DFT results

Calculations on gaseous CH2(SiCl3)2 (name: bis(trichlorosilyl)methane) with binary-encounter-Bethe (BEB) theory on Hartree-Fock orbitals with an ωB97M-V threshold yield a maximum total ionisation cross section by electron impact of 24.4 Å².
With B3LYP-D4/C-PCM with 12 explicit outer waters, we obtain for the [Ga(C₆H₄O₂)₂(H₂O)]⁻ anion in water (trigonal bipyramidal, singlet, ligand bound by 4 phenolic O; ligand, in any protonation state: catecholate) a mean bond length from Ga to the ligand's phenolic O of 1.944 Å, a mean bond length ⟨Ga–Ow⟩ of 1.936 Å, a number of solute–H···OH₂ hydrogen bonds to the outer waters of 2 and a total number of HBs accepted from the outer solvating waters of 7.
Calculations on a Ti_C center in 4H-silicon carbide (4H structure, Ti relaxed to an interstitial-like position next to the vacant hexagonal carbon site, defect charge +2, 1×10²⁰ defects per cm³, excluding scattering by free carriers) with HSE06 (partly with r2SCAN force constants) + T-matrix and Boltzmann transport (remark: the same calculation in r2SCAN missed its lab check on dopants that give free carriers; the defect's scattering is probably a little low; from a small supercell, whose images affect the defect strongly) yield an average phonon-defect relaxation rate 1/τ at 2 THz, force-constant change only of 0.41 ns⁻¹, an average phonon-defect relaxation rate 1/τ at 3 THz, force-constant change only of 2.6 ns⁻¹, an average phonon-defect relaxation rate 1/τ at 4 THz, force-constant change only of 12 ns⁻¹, an average phonon-defect relaxation rate 1/τ at 6 THz, force-constant change only of 150 ns⁻¹, an average phonon-defect relaxation rate 1/τ at 8 THz, force-constant change only of 200 ns⁻¹ and an average phonon-defect relaxation rate 1/τ at 12 THz, force-constant change only of 200 ns⁻¹.
With rev-vdW-DF2, we obtain for B_Ru in RuAl(110) (Al/Ru-terminated, site depth 2.1 Å) (boron relaxes away from the ideal site) (remark: this method missed its lab check on pure metals) an E_subst for B replacing Ru, with μ(B) = E(BH₃, gas) − (3/2)E(H₂, gas) and μ(Ru) = E(solid Ru) per atom of -0.12 eV and an energy of the impurity at this site relative to the same kind of site 4.2 Å deep (negative means more stable here) of -1.22 eV.
Calculations on the gas-phase reaction Zr2F8 → 2 ZrF4 with PBE0-D3(BJ) (remark: not checked against measurements) yield a ΔH_diss(298 K) of 83.0 kJ/mol and an entropy change on reaction at a temperature of 298 K and a pressure of 1 bar of 147 J/(mol K).
With detailed balance with unit sticking on r2SCAN+rVV10//rev-vdW-DF2, we obtain for CH₂CHCHCCH₂ adsorbed on Si-terminated PtSi(011) (axes b < a < c) (remark: the same calculation in rev-vdW-DF2 missed its lab check on binding energies) a log10 of the desorption rate constant in s⁻¹ at 200 °C of -16.2, a log10 of the desorption rate constant in s⁻¹ at 300 °C of -10.2 and a log10 of the desorption rate constant in s⁻¹ at 400 °C of -5.9.
Calculations on antipolar orthorhombic (Pbca) HfO2 with Co on 3.12% of the cation sites and compensating vacancies on 1.56% of the O sites (stress-free, one quasi-random Hf31CoO63 cell) with r2SCAN+rVV10 yield a mean net Bader charge of Co of 1.36 e, a mean net Bader charge of Hf of 2.73 e and a mean net Bader charge of O of -1.36 e.
With PBEsol on HSE06 geometries, we obtain for the (Ge_Si–Siᵢ) defect complex in diamond cubic silicon (charge -1, spin 1/2, about Cs symmetry, nucleus: Ge with 4 Si at 2.34 to 2.53 Å, part of the defect and with the most spin) (remark: probably depends on the cell's size; sensitive to the k-mesh) a Voronoi spin population of the atom of 0.090 electrons.
With GGA-PBEsol, we obtain for the Σ9 (114)[1-10] symmetric tilt grain boundary in fluorite CoSi2 (remark: not checked against measurements; may include another fault beside the boundary; a lower structure may exist) a GB energy of 1.201 J m-2.
Calculations on a vacuum-separated HfO₂ (110) slab containing 6 cation planes and constructed from the tetragonal structure (space group P42/nmc) (Miller indices referred to a 3.6 × 3.6 × 5.2 Å cell, 2 NH₃ adsorbed per 26 Å² surface cell on each side) with HSE06 on r2SCAN+rVV10 geometries (remark: not checked against measurements; the film left that phase as it relaxed, and what it became depends on the search; the phase may yet survive in DFT; the bare film was held to its symmetry) yield an adsorption energy per NH₃ relative to the bare film (negative if favorable) of -1.251 eV.
Calculations on the 180° domain wall on (11-20) in wurtzite MgTe (the armchair inversion boundary) with GGA-PBEsol (remark: not checked against measurements) yield a domain wall energy of 75.9 mJ/m², a DW migration barrier (whole wall, one step) of 78.9 mJ/m² and a ΔP (across the wall) of 87.2 μC/cm2.
With r2SCAN meta-GGA, we obtain for an O atom (neighbours Zn at 1.93 Å (which has 4 O), Zn at 2.05 Å (4 O), In at 2.16 Å (6 O), In at 2.23 Å (6 O); 5.12 Å from the defect) at interstitial H (charge 0; as H on metal; nearest metals Zn at 1.7 Å, Zn at 1.7 Å, In at 2.8 Å, Zn at 3.0 Å and In at 3.0 Å) in amorphous In-Zn oxide (In:Zn = 1:5) (remark: a learned potential made the glass; the structure isn't a minimum in HSE06; this form is never the stable one in HSE06) a site-projected s spin magnetisation (PAW sphere) of 0.002 electrons and a spin-up minus spin-down p occupancy of the atom's PAW sphere of 0.073 electrons.